Computed values

- Li$_2$SmNd [No. 225]: DFT-PBEsol net moment 2.87 μB/atom
- cubic Laves phase CaPd$_2$, external pressure of 12 GPa: DFT-r2SCAN lattice constant a 7.449 Å, density 8.130 g/cm³, mean distance to the nearest neighbour 2.785 Å, shortest distance from Pd to its first shell of neighbours 2.633 Å, longest distance from Pd to its first shell of neighbours 2.633 Å, change in volume -8.772 %; vs measured: CaPd2 (C15, Fd-3m) at ambient pressure: a = 7.652 Å
- BaIn$_2$ [No. 129], -3% uniaxial deformation along [110]: DFT-PBEsol volume 32.6 Å³/atom
- cubic BaMoO$_3$, external pressure of 2 GPa: PET-MAD-S 1.6 (machine-learned potential) lowest optical phonon at the zone centre (negative if imaginary) 148.8 cm⁻¹
- 21R-SiC, uniaxial strain ∥ [1-100]: +1.5%, transverse dimensions constant: GFN1-xTB (tight binding) hole mass (harmonic mean over directions) 0.857 m_e; vs measured: unstrained SiC (6H, P63mc): hole mass = 1 m_e
- TaNbN$_2$ [No. 187], (0001) in-plane biaxial strain of -2%: DFT-PBE density of states within about 0.2 eV of the Fermi level 0.180 states/eV per atom, mean Fermi velocity 3.954 10⁵ m/s, energy relative to the unstrained cell 21.47 meV/atom, mean in-plane stress, positive in tension -16.15 GPa
- GeSn$_4$ [No. 166]: GFN1-xTB (tight binding) volume 31.8 Å³/atom
- ZnCr$_2$O$_2$Se$_2$ [No. 8], in the ferromagnetic phase: DFT-PBEsol net moment 0.86 μB/atom